Simulation summary

At the r2SCAN on HSE06 geometries level, Zn_Ti in tetragonal SrTiO3 (charge -1, spin 1/2, about C1 symmetry, nucleus: O with 1 Ti at 1.83 Å, 1 Zn at 2.06 Å and 3 Sr at 2.60 to 2.81 Å, 3.04 Å from the atom with the most spin) (remark: this charge is never the stable one; some of the distortion may be the host's own; in a test radical the isotropic part was over 25% off the all-electron value) shows an isotropic ¹⁷O hyperfine coupling a of -6.08 MHz and an axial ¹⁷O hyperfine coupling b (A∥ = a + 2b) of -3.84 MHz.
According to r2SCAN, the H-P pair (interstitial H and P on Mo's site) in Mo in Im-3m, no. 229 (separated by 2.91 Å, 2 host atoms adjacent to both, 4 Mo around H, 108-site supercell) (remark: not checked against measurements) has a binding energy (positive if they attract) of 0.055 eV.
At the ωB97M-V//ωB97X-D3(BJ) level, the gas-phase dissociation Ga(OH)(Me-amd)2⁻ (rearranged) → Ga(OH)(Me-amd) + Me-amd⁻ (Me-amd: N,N'-dimethylacetamidinato) (remark: not checked against measurements; the ion is at best metastable; a dipole-bound anion wouldn't show in this basis) shows a dissociation energy at 0 K of 1.93 eV.
At the ωB97M-V/SMD//B3LYP-D4 with 12 explicit outer waters level, the aqueous equilibrium [Mn(H2O)6]³⁺ + NO3⁻ ⇌ [Mn(NO3)(H2O)5]²⁺ + H2O (ligand, in any protonation state: nitrate) (remark: this method missed its lab check; the method's mean absolute error on like measurements is 2.5 log units) shows a log10 of the binding constant at 25 °C of -0.5 and a standard Gibbs energy of reaction at 25 °C of 2.9 kJ/mol.
According to HSE06 ΔSCF on r2SCAN+rVV10 geometries, a C atom (in C16H41HfN4; bonded to 2 H, N and C; C-N 1.48 Å, C-C 1.52 Å; one of 3 alike) of reacted Hf(NEt2)4 (turned into C16H41HfN4 (with H from the slab, on O)) on hydroxylated monoclinic HfO2(-111) surface (2.3 terminal OH/nm², 2.3 bridging OH/nm²) (surface concentration Γ = 0.57 nm⁻²) (remark: its lab check passed, but had no case like this; other products may be lower) has a core-level C 1s binding energy (from the vacuum level of the adsorbate-free surface, calibrated to one measured line) of 290.65 eV.
According to dielectric-dependent r2SCAN hybrid on r2SCAN geometries, Si on C's site at the Si core of the basal 90° Shockley partial in SiC in P63mc, no. 186 (4H polytype, Burgers vector 1/3⟨1-100⟩, line along ⟨11-20⟩, glide plane (0001), core structure: glide set, with the single-period reconstruction, one defect per 12.3 Å of line) (remark: the same calculation in r2SCAN missed its lab check in Si) has a binding energy to the dislocation (positive if they attract, charge 0) of 2.45 eV.
At the PBE0-D3(BJ)//ωB97X-D3(BJ) level, the gas-phase dissociative ionization e⁻ + LaH(tBu)2 → La(tBu)2⁺ + H + 2 e⁻ (remark: not checked against measurements) shows a thermochemical threshold energy at 0 K of 7.30 eV.
According to r2SCAN+rVV10, the reaction N-H* + InMe3 → N-InMe2* + CH4 (first ligand exchange) on (NH2 + H)/GaN(10-10) at a coverage of one NH2 on each surface Ga and one H on each surface N (slab area 0.99 nm² per cell) has a length of the new In-N bond in the product of 2.13 Å.
At the r2SCAN level, the (V_O–Al_Si) defect complex in zircon-type ZrSiO4 (q = +1) shows a Bader charge of O (one atom 5.3 Å from the defect's centre) of -1.45 e and a Bader charge of O (one atom 5.5 Å from the defect's centre) of -1.50 e.
According to optB86b-vdW, a bilayer of H-MoSTe (Te-Mo-S from the bottom) on H-MoSTe (S-Mo-Te from the bottom) sliding from AbA BcB to AbA CaC stacking (atomic planes listed from the bottom, A/B/C for anions and a/b/c for cations) (remark: not checked against measurements; sensitive to the choice of valence shells) has an interlayer binding energy of 24.42 meV/Å², a sliding barrier of 14.82 meV per unit cell, a sliding barrier per area of 1.535 meV/Å² and a peak interlayer shear stress of 402 MPa.
At the r2SCAN ΔSCF on r2SCAN+rVV10 geometries level, an O atom (in CHO2; bonded to C; accepting an H bond from N) of the adsorbed product of the step NH2* + HCOOH → O2CH* + NH3 on β-Si3N4(10-10) (4.5 NH2/nm², 4.5 NH/nm²) (surface concentration Γ = 0.76 nm⁻²) (remark: its lab check passed, but had no case like this; the product may have lower forms; less sure, as electrons probably drifted into a level that the hole pulls down) shows a core-level O 1s binding energy (from the vacuum level of the adsorbate-free surface, calibrated to one measured line) of 536.60 eV.
According to TASK on r2SCAN+rVV10 geometries, a shorted MFM stack of WSi2(110)/o-ZrO2(001) (Pca21)/WSi2(110) (8 cation planes thick, tetragonal WSi2 strained to fit the film, abrupt single-domain model, polarization counted from cubic fluorite) (remark: the same calculation in HSE06 missed its lab check; the electrode is strained by up to 7.2%) has a hole barrier (interface that the polarization points toward) of 2.48 eV.
At the LAK on r2SCAN geometries level, a Zn atom (bonded to 4 O; 2.88 Å from the defect) at an O vacancy (charge +2; the missing O was bonded to 4 Zn; nearest metals Zn at 1.9 Å, Zn at 2.0 Å, Zn at 2.1 Å, Zn at 2.9 Å and Zn at 3.3 Å) in amorphous In-Zn oxide (In:Zn = 1:5) (remark: such values missed their lab check; a learned potential made the glass) shows a quadrupole coupling C_Q of ⁶⁷Zn of 17.1 MHz.
At the PBEsol ΔSCF on r2SCAN+rVV10 geometries level, a surface Ir atom (bonded to O and 9 Ir, and to I of the adsorbate; 1.2 Å below the adsorbate-free surface's top heavy atom; one of 2 alike) beside intact adsorbed TiI4 on Ir(111), with a quarter layer of O in fcc hollows (2×2) (coverage 0.98 per nm²) (remark: its lab check passed, but had no case like this; at best metastable, as a reacted form is lower; a bond of the surface opens) shows a core-level Ir 4f7/2 binding energy (from the Fermi level, calibrated to one measured line) of 60.71 eV and a core-level Ir 4f7/2 binding-energy shift (relative to the substrate's own line) of -0.10 eV.
According to LC-ωPBE-D3(BJ)/SMD//B3LYP-D4 with no outer waters, the aqueous-phase complex formation equilibrium [Ce(H2O)8]³⁺ + C7H5O2⁻ ⇄ [Ce(C7H5O2)(H2O)7]²⁺ + H2O (ligand, in any protonation state: benzoate) (remark: the same calculation in ωB97M-V/SMD missed its lab check; the method's mean absolute error on like measurements is 10.4 log units) has a log10 of the binding constant at 25 °C of 5.9.
According to HSE06, a Ge dangling bond (backed by two Ge and one Si) with B in place of the Ge near the interface of SiO2 on relaxed Si0.25Ge0.75(001) (0.5 Å deep in Si0.25Ge0.75, measured from interface 2) (remark: one site in one model; one charge is only metastable; this method missed its lab check) has a transition level above valence band of Si0.25Ge0.75 (+2/+1) of -0.30 eV, a transition level above valence band of Si0.25Ge0.75 (+2/0) of -1.50 eV and a transition level above valence band of Si0.25Ge0.75 (+1/0) of -2.70 eV.
According to r2SCAN, an O atom (bonded to 1 In and 2 Ga; 3.40 Å from the defect) at interstitial H (charge -1; as a hydroxyl; nearest metals Ga at 2.3 Å, Ga at 2.5 Å, Ga at 2.6 Å, Ga at 2.7 Å and Ga at 2.9 Å) in non-crystalline In-Ga oxide of metal composition In:Ga = 1:5 (remark: such values missed their lab check; a learned potential made the glass; metals trap two of the electrons, and in HSE06 such forms are almost never as stable as charge +1; includes a lasting rearrangement of the glass) has a quadrupole coupling C_Q of ¹⁷O of 6.56 MHz and a field-gradient asymmetry η of 0.32.
At the HSE06 on r2SCAN geometries level, a Ga atom (bonded to 6 O; to 5 O without the defect; 3.89 Å from the defect) at an O vacancy holding one H (charge -1; as H on metal; the missing O was bonded to 2 In and 2 Ga; nearest metals Ga at 1.8 Å, In at 2.4 Å, Ga at 2.5 Å, In at 3.1 Å and In at 3.3 Å) in non-crystalline In–Ga–Zn oxide with [In]:[Ga]:[Zn] = 2:3:1 (remark: such values missed their lab check; a learned potential made the glass; it may ionize in a larger cell; metals trap two of the electrons, and in HSE06 such forms are almost never as stable as charge +1) shows a quadrupole coupling C_Q of ⁷¹Ga of 11.1 MHz.
At the r2SCAN+rVV10 level, an M-phase (P21/c) Hf0.5Zr0.5O2 (001) film with 6 layers of metal ions and vacuum on both sides (2×1 cell with Hf and Zr in alternating planes, unpassivated surfaces, 2 Lu replacing Hf and 1 O vacancy per 53-Å² cell, dopants in the outer cation layer at the side with the lower vacuum level before doping) (remark: not checked against measurements) shows a solution energy (taking up bixbyite Lu2O3 and giving off monoclinic HfO2) of -0.040 eV per Lu and a change on doping in the vacuum-level step (face with the higher vacuum level before doping minus face with the lower vacuum level before doping) of 0.40 eV.
At the HSE06 level, the (Zr_Si–C_O) defect complex in alpha-quartz SiO2 in P3221, no. 154 (charge +1, spin 1/2, about C1 symmetry, nucleus: Si with 3 O at 1.60 to 1.72 Å and 1 C at 1.82 Å, 1.82 Å from the atom with the most spin) (remark: a lower, rearranged state exists; the isotropic part lacks core polarization) shows an isotropic ²⁹Si hyperfine coupling a of 25.5 MHz and an axial ²⁹Si hyperfine coupling b (A∥ = a + 2b) of -3.62 MHz.
At the HSE06-D3(BJ)//r2SCAN+rVV10 level, the etch step (*Si)3SiBr + H2O(g) → (*Si)3Si(OH) + HBr(g) (H2O replacing Br) on Br-terminated Si(111) (one Br per surface Si atom) (supercell cross-section 1.15 nm²) (remark: its k-points omit Γ, so the gap may be too wide) shows a theoretical gap of the thin slab with its surface states (before the step) of 1.71 eV, a highest occupied level of the slab (before the step, relative to vacuum) of -6.01 eV, a lowest unoccupied level of the slab (before the step, relative to vacuum) of -4.29 eV, a theoretical gap of the thin slab with its surface states (at the transition state) of 1.70 eV, a theoretical gap of the thin slab with its surface states (after the step, with any gaseous product gone) of 1.72 eV and a highest occupied level of the slab (after the step, with any gaseous product gone, relative to vacuum) of -5.98 eV.
At the ωB97M-V//r2SCAN+rVV10 level, the ligand transfer F* + SiBr4 → Br* + SiFBr3, which hands Br to a top Zr atom (originally bonded to 5 F and 3 O) on fluorinated m-ZrO2(-111) with 18.0 F/nm² (1.33 nm^2 surface supercell) (remark: not checked against measurements; the product has a lower form; the starting site has a lower form; the surface is metastable, as it has a lower form) shows a reaction energy (from the separated reactants to the separated products) of 0.63 eV and a desorption energy of the gaseous product of 0.90 eV.
At the ωB97X-D3(BJ) level, the gas-phase oxidative addition of H2O to Cu(acac) giving CuH(acac)(OH) (acac: acetylacetonate) (remark: a species has a lower, rearranged form) shows a reaction entropy at 298 K and 1 bar of -149.3 J/(mol K) and a zero-point contribution to the reaction enthalpy of 3.2 kJ/mol.
At the r2SCAN+rVV10 level, a surface Co atom (bonded to 9 Co, and to Cl of the adsorbate; 0.2 Å above the adsorbate-free surface's top heavy atom; one of 3 alike) beside intact adsorbed AlCl3 on clean Co(0001) (surface concentration Γ = 1.19 nm⁻²) (remark: at best metastable, as a reacted form is lower) shows a shortest bond length Co-Co of 2.45 Å, a longest bond length Co-Co of 2.54 Å and a bond length Co-Cl (to the adsorbate) of 2.59 Å.
According to rev-vdW-DF2//r2SCAN+rVV10, the etch step (*Ge)GeHCl2 + H2O(g) → *GeH + GeHCl2(OH)(g) (H2O breaking the last Ge-Ge back bond) on H-terminated Ge(111) (one H per surface Ge atom) (supercell cross-section 1.25 nm²) (remark: r2SCAN+rVV10 missed its lab check on barriers) has an activation barrier (from the adsorbed state) of 1.75 eV, a transition-state energy (relative to the separated reactants) of 1.51 eV and a reverse barrier (from the adsorbed products) of 1.21 eV.
At the LC-ωPBE-D3(BJ)/SMD//B3LYP-D4 level, the aqueous oxidation of the Si-Si bond of SiH(OH)-Si on an edge of a ten-atom cage cut from silicon and capped with H, as on a (100) face (a cluster model of silicon) by H2O2 with HCl (3 further explicit waters, etchant at 1 mol/L, its parts already together, multistep oxidation) (remark: this method missed its lab check) shows a Gibbs energy barrier at 25 °C (largest rise from the reactants or any minimum reached first) of 113.7 kJ/mol and a log10 of the Eyring rate per bond in s⁻¹ (25 °C, 1 mol/L of preassociated etchant) of -7.1.
At the PBEsol level, randomly placed Zn atoms on Ta sites in Ta in Im-3m, no. 229 (3.0 defects per 100 lattice sites) shows a density of states at the Fermi level of 1.2 states/(eV atom).
According to r2SCAN+rVV10 with HSE06 band edges, interstitial Mn in In3AlAs4 in P-43m (an ordered alloy, with the pure elements as reservoirs) (remark: a lower state may be missing; not checked against measurements) has a formation energy with Fermi level in mid gap of 0.43 eV and a most stable charge with Fermi level in mid gap of 2 e.
At the r2SCAN level, N_O-H complex near the a-SiO2/a-InGaZnO4 interface (a-InGaZnO4 side of interface 1, d = 1.3 Å) (remark: one site in one model; a metastable level in HSE06; the glass itself may hold the carrier; the passivant doesn't stay bonded at the defect; its depth differs with its charge; the same calculation in HSE06 missed its lab check) shows a transition level above valence band of amorphous InGaZnO4 (+2/+1) of 0.20 eV and a transition level above valence band of amorphous InGaZnO4 (+1/0) of 0.70 eV.
At the transition-state theory on r2SCAN+rVV10 level, the reaction Hf-O + NH3 → Hf-NH2 + H-O of one molecule with one Hf-O bond in amorphous Hf2Si2O5N2 (at one 1.89 Å bond picked as typical, with the attacked Hf bonded to 3 O and 2 N, and the leaving O to 1 Si and 1 Hf at an angle of 157° to the bond) (remark: not checked against measurements; a learned potential made the glass; may be several orders of magnitude too high; the search is unsure in glasses with a metal; the attacked bond doesn't fully break; no tunnelling or back reaction) shows a log10 of the rate constant in s⁻¹ (once the molecule is beside the bond, 25 °C) of -28.1 and a log10 of the rate per bond in s⁻¹ (in equilibrium with the gas at 1 bar, 25 °C) of -28.1.
According to r2SCAN molecular dynamics, one impact of a neutral 35 eV Ar atom on freestanding monolayer h-BN (incident along the normal, aimed at a point 0.1 Å from the middle of the widest gap between the top atoms, on a line that passes 1.35 Å from N at the top and 1.38 Å from B at the top, slab at 0 K, depths below the host's highest atom, negative above it) (remark: one trajectory, not a mean) has a kinetic energy of the projectile (at 66.9 fs) of 0.77 eV, a kinetic energy of the projectile (at 92.5 fs) of 1.57 eV and a kinetic energy of the projectile (at 114.2 fs) of 1.93 eV.
At the optB88-vdW//rev-vdW-DF2 level, the reaction Si2H6* → 2 SiH3* on Si-terminated PtSi(011) (axes b < a < c) precovered with 5.1 F per nm² (1.58 nm² cell) (remark: the same calculation in rev-vdW-DF2 missed its lab check on clean surfaces' barriers; it may split as it lands; only an estimate, as no saddle converged) shows an activation barrier from the adsorbed reactant of 2.06 eV.